With DFT (LDA), we obtain for a sheet of Nb2Sn3S7Se3 in Cm (2 layers) an ionization potential of 5.82 eV.

Calculations on HfZrNb2N4 in P3m1 with DFT-r2SCAN yield a density of electronic states g(E) within roughly 0.4 eV on either side of the Fermi level of 0.259 states/eV per atom.

Calculations on the (100) surface of Au4InSi in P-1 (13.4 Å thick film) with DFT-HSE06 (remark: doubtful: the cells may differ in a second way, such as a distortion that only some of them made, so their differences needn't come from the stated change) yield a density of electronic states g(E) within roughly 0.2 eV on either side of the Fermi level of 0.272 states/eV per atom.

Calculations on the (100) surface of AgIn2AsSe2 in I-4m2 (8.5 Å thick film) with DFT-r2SCAN (remark: doubtful: the gap is so narrow that the bands may be crossed or inverted) yield a calculated lowest direct band-gap energy E_dir of 0.041 eV.

Calculations on Sb incorporated on the Te sublattice (Sb_Te) in Cd5S4Te in I-4m2 (1 out of 5) with DFT-HSE06 yield a calculated HOMO-LUMO gap of 0.000 eV.

With MS-PBEl, we obtain for the (110) surface of MoNiCu2 in P4mm (9.1 Å thick film) a density of electronic states g(E) within roughly 0.2 eV on either side of the Fermi level of 0.766 states/eV per atom.

Calculations on a neutral vacancy on the N sublattice (V_N) (next to 3 Hf and 3 Zr) in Hf2Zr2N3 in R3m (28-atom simulation cell, with respect to the elemental phases) with DFT-PBEsol yield an energy of formation of 3.53 eV.

With DFT-r2SCAN, we obtain for the (010) surface of Sc4AsTe4 in C2/m (6.0 Å thick film) a calculated E_gap of 0.00 eV.

With PET-OMat-S (machine-learned potential), we obtain for Cr4GeC2As in P-6m2 a min. optical phonon freq. at Γ (imag. as negative) of 92.26 cm^-1.

With DFT-PBEsol, we obtain for MnAlSi in I4mm a bulk modulus B_0 of 182 GPa.

With DFT-HSE06, we obtain for the (001) surface of Fe5Co6Si in Immm (11.8 Å film) a calculated E_gap of 0.00 eV.

Calculations on Pb incorporated on the Al sublattice (Pb_Al) (site 3 of 3) in aluminium tetraoxycarbide in Cmc21 (with 6.25% lead) with r²SCAN+rVV10 yield a net spin magnetic moment per cell of 1 μ_B and a largest on-site spin moment of 0.333 μ_B.

With DFT-r2SCAN, we obtain for Cr incorporated on the Ta sublattice (Cr_Ta) (6-fold site) in ε-tantalum(III) nitride in P-62m (with 16.7% chromium) (remark: doubtful: the cells may differ in a second way, such as a distortion that only some of them made, so their differences needn't come from the stated change) a density of electronic states g(E) within roughly 0.4 eV on either side of the Fermi level of 0.279 states/eV per atom, a spin polarization near the Fermi level of 67.88 %, a net spin magnetic moment per cell of 1.556 μ_B and a largest on-site spin moment of 2.102 μ_B.

Calculations on a sheet of ZrSnS4 with MS-B86bl yield an electron affinity (EA) of 6.04 eV.

With PET-OMAD-S (machine-learned potential), we obtain for the (001) surface of Ti2Ta2C3 in C2/m (15.5 Å film) a γ_surf of 2.21 J/m2.

With r²SCAN+SOC, we obtain for fluorite-type PtSn2 in Fm-3m a density of electronic states g(E) within roughly 0.2 eV on either side of the Fermi level of 0.314 states/eV per atom and a mean carrier speed at the Fermi energy of 8.591 10⁵ m/s.

With PET-OMat-S (machine-learned potential), we obtain for Mn2AlZn in P4/mmm a volume of 13.2 Å3/atom.

Calculations on P incorporated on the S sublattice (P_S) (site 1 of 5) in Cs2Ba3Cu2Sb2S10 in P-1 (1 out of 20) with DFT-r2SCAN yield a net spin magnetic moment per cell of 1 μ_B and a largest on-site spin moment of 0.208 μ_B.

Calculations on a neutral vacancy on the Na sublattice (V_Na) (site 2 of 2) in Na2MnSnSe4 in I-4 (32-atom simulation cell, with respect to the elemental phases) with DFT (LDA) (remark: doubtful: it includes the strain energy of another functional's geometry) yield an energy of formation of 2.68 eV.

Calculations on Sc5Si3 in P63/mcm with DFT (LDA) yield a density of electronic states g(E) within roughly 0.4 eV on either side of the Fermi level of 0.735 states/eV per atom.

With DFT-HSE06, we obtain for a (001) film of Pd6NiAl2 (about 12 Å thick ({110} on the underlying tetragonal axes), with Ga for the outermost Al) a density of electronic states g(E) within roughly 0.2 eV on either side of the Fermi level of 0.334 states/eV per atom.

Calculations on SrAg2S2 in P-3m1 with DFT (LDA) (remark: doubtful: it includes the strain energy of another functional's geometry) yield a ΔH_f of -0.95 eV atom⁻¹.

With BEEF-vdW, we obtain for the (001) surface of MgIn8 in I4/mmm (4.9 Å thick film) an E_vac − E_F of 4.26 eV.

Calculations on the (010) surface of Sr2CaP4 in Fdd2 (4.3 Å thick film) with GW (G0W0@PBEsol) yield a calculated E_gap of 2.81 eV.